Calculated properties

the gas-phase ligand exchange TiH2Cl2 + BH3 → TiH3Cl + BH2Cl
functional: PW6B95-D3(BJ)//ωB97X-D3(BJ)
remark: not checked against measurements
reaction enthalpy at 298 K: 107.8 kJ/mol

abstraction reaction W(CH3)6 + OH → W(CH2)(CH3)5 + H2O in the gas phase
functional: ωB97M-V//ωB97X-D3(BJ)
remark: this method missed its lab check on transition metals' reaction enthalpies; a species has a lower, rearranged form
reaction enthalpy at 298 K: -84.2 kJ/mol
Gibbs energy of reaction at 100 °C and 1 bar: -95.1 kJ/mol
Gibbs energy of reaction at 200 °C and 1 bar: -97.7 kJ/mol
Gibbs energy of reaction at 300 °C and 1 bar: -100.3 kJ/mol
Gibbs energy of reaction at 400 °C and 1 bar: -102.9 kJ/mol

gas-phase proton-transfer reaction SiH2Cl2 + PH3 → PH2SiHCl2 + H2
functional: PW6B95-D3(BJ)//ωB97X-D3(BJ)
reaction enthalpy at 298 K: -13.0 kJ/mol

gas-phase abstraction Cu(Me-amd) + Cl → Cu(CH3NC(CH2)NCH3) + HCl, Me-amd: N,N'-dimethylacetamidinate
functional: r2SCAN-D4//ωB97X-D3(BJ)
remark: the same calculation in ωB97M-V missed its lab check on transition metals' reaction enthalpies
reaction enthalpy at 298 K: -50.0 kJ/mol

the gas-phase addition MoO2(acac)2 + NH3 → Mo(NH2O)(acac)2(OH), acac: acetylacetonate
functional: PW6B95-D3(BJ)//ωB97X-D3(BJ)
remark: not checked against measurements
reaction enthalpy at 298 K: 166.8 kJ/mol

gas-phase ligand-exchange reaction PtH3F3 + BH3 → PtH4F2 + BH2F
functional: PBE0-D3(BJ)//ωB97X-D3(BJ)
remark: not checked against measurements; a species has a lower, rearranged form; strong spin-orbit coupling is left out; a species is a high-lying triplet, not what would really form
reaction enthalpy at 298 K: -247.7 kJ/mol

vapor-phase conversion of Ta(CH3)3Cl2 to Ta(CH3C(O)O)(CH3)2Cl2 by protonolysis with CH3C(O)OH (byproduct CH4)
functional: PW6B95-D3(BJ)//ωB97X-D3(BJ)
remark: the same calculation in ωB97M-V missed its lab check on transition metals' reaction enthalpies
reaction enthalpy at 298 K: -156.2 kJ/mol

gas-phase reaction MoCp2 + Si(OH)(NH2)3 → MoH(OSi(NH2)3)Cp2, second reactant: a molecular model of a silanol on nitride; surface modeled: silicon nitride
functional: r2SCAN-D4//ωB97X-D3(BJ)
remark: not checked against measurements
reaction enthalpy at 298 K: -109.1 kJ/mol

gas-phase ligand-exchange reaction WH2Cl3 + SiH4 → WH3Cl2 + SiH3Cl
functional: CCSD(T)//ωB97X-D3(BJ)
remark: not checked against measurements; a structure keeps a stray imaginary mode; strong spin-orbit coupling is left out
reaction enthalpy at 298 K: 19.9 kJ/mol

gas-phase activation of H2S by Ir(acac)(CO) to give the oxidative-addition product IrH(acac)(SH)(CO), acac: acetylacetonate
functional: PBE0-D3(BJ)//ωB97X-D3(BJ)
remark: the same calculation in ωB97M-V missed its lab check on transition metals' reaction enthalpies
reaction enthalpy at 298 K: -207.0 kJ/mol

abstraction reaction TaI5 + GeH3 → TaI4 + GeH3I in the gas phase
functional: PW6B95-D3(BJ)//ωB97X-D3(BJ)
remark: the same calculation in ωB97M-V missed its lab check on transition metals' reaction enthalpies; strong spin-orbit coupling is left out
reaction enthalpy at 298 K: -97.7 kJ/mol

vapor-phase conversion of PtF6 to Pt((CH3)3CNH)F5 by protonolysis with (CH3)3CNH2 (byproduct HF)
functional: PW6B95-D3(BJ)//ωB97X-D3(BJ)
remark: the same calculation in ωB97M-V missed its lab check on transition metals' reaction enthalpies; a species has a lower, rearranged form; strong spin-orbit coupling is left out; a species is a high-lying triplet, not what would really form
reaction enthalpy at 298 K: -254.5 kJ/mol

gas-phase ligand-exchange reaction W(CH3)6 + Zn(C2H5)2 → W(C2H5)(CH3)5 + Zn(C2H5)(CH3)
functional: PW6B95-D3(BJ)//ωB97X-D3(BJ)
remark: not checked against measurements
reaction enthalpy at 298 K: -21.3 kJ/mol

gas-phase proton-transfer reaction BBr2OCH3 + CH3OH → BBr(OCH3)2 + HBr
functional: PW6B95-D3(BJ)//ωB97X-D3(BJ)
reaction enthalpy at 298 K: -65.7 kJ/mol

vapor-phase oxidative addition (OA) step PtCl2(CO) + H2S → PtH(SH)Cl2(CO)
functional: r2SCAN-D4//ωB97X-D3(BJ)
remark: the same calculation in ωB97M-V missed its lab check on transition metals' reaction enthalpies; a species has a lower, rearranged form
reaction enthalpy at 298 K: -37.8 kJ/mol

gas-phase protolysis Rh(EtCp)(chd) + PH3 → Rh(PH2)(chd) + EtCpH, EtCpH: 1-ethylcyclopentadiene, chd: 1,3-cyclohexadiene
functional: PW6B95-D3(BJ)//ωB97X-D3(BJ)
remark: the same calculation in ωB97M-V missed its lab check on transition metals' reaction enthalpies
reaction enthalpy at 298 K: 171.8 kJ/mol

gas-phase proton-transfer reaction SiBr4 + (CH3)2NNH2 → SiBr3NHN(CH3)2 + HBr
functional: CCSD(T)//ωB97X-D3(BJ)
reaction enthalpy at 298 K: -2.7 kJ/mol

gas-phase protolysis Cu(P(CH3)3)Cp + N2H4 → Cu(P(CH3)3)(NH2NH) + CpH
functional: ωB97M-V//ωB97X-D3(BJ)
remark: this method missed its lab check on transition metals' reaction enthalpies
reaction enthalpy at 298 K: 114.0 kJ/mol
Gibbs energy of reaction at 100 °C and 1 bar: 104.1 kJ/mol
Gibbs energy of reaction at 200 °C and 1 bar: 101.7 kJ/mol
Gibbs energy of reaction at 300 °C and 1 bar: 99.3 kJ/mol
Gibbs energy of reaction at 400 °C and 1 bar: 97.0 kJ/mol

gas-phase ligand-exchange reaction MoO2Cl2 + SiF4 → MoO2ClF + SiClF3
functional: PBE0-D3(BJ)//ωB97X-D3(BJ)
remark: not checked against measurements
reaction enthalpy at 298 K: 55.5 kJ/mol

gas-phase ligand-exchange reaction Nb(CH3)2F3 + Al(CH3)3 → Nb(CH3)3F2 + Al(CH3)2F
functional: ωB97M-V//ωB97X-D3(BJ)
remark: not checked against measurements
reaction enthalpy at 298 K: -22.6 kJ/mol
Gibbs energy of reaction at 100 °C and 1 bar: -25.3 kJ/mol
Gibbs energy of reaction at 200 °C and 1 bar: -25.6 kJ/mol
Gibbs energy of reaction at 300 °C and 1 bar: -25.8 kJ/mol
Gibbs energy of reaction at 400 °C and 1 bar: -25.9 kJ/mol

the gas-phase ligand exchange Rh(acac)(cod) + SiH2I2 → Rh(cod)I + SiH2IOC(CH3)(CHC(CH3)(O)), acac: acetylacetonate, cod: 1,5-cyclooctadiene
functional: PBE0-D3(BJ)//ωB97X-D3(BJ)
remark: not checked against measurements
reaction enthalpy at 298 K: 22.0 kJ/mol

gas-phase proton-transfer reaction BBr2NH2 + NH3 → BBr(NH2)2 + HBr
functional: CCSD(T)//ωB97X-D3(BJ)
reaction enthalpy at 298 K: -23.8 kJ/mol

the gas-phase protolysis Ir(hfac)(CO)2 + HI → IrI(CO)2 + Hhfac, Hhfac: hexafluoroacetylacetone (enol), hfac: hexafluoroacetylacetonate
functional: r2SCAN-D4//ωB97X-D3(BJ)
remark: the same calculation in ωB97M-V missed its lab check on transition metals' reaction enthalpies
reaction enthalpy at 298 K: 66.9 kJ/mol

gas-phase ligand exchange Zn(C2H5)2 + Al(N(CH3)2)3 → Zn(N(CH3)2)(C2H5) + Al(N(CH3)2)2(C2H5)
functional: PBE0-D3(BJ)//ωB97X-D3(BJ)
remark: not checked against measurements
reaction enthalpy at 298 K: 47.4 kJ/mol